DFT results

MoNi7 (No. 187) | HSEsol | electronic DOS in a window of about ±0.4 eV centered on the Fermi energy 0.679 states/eV per atom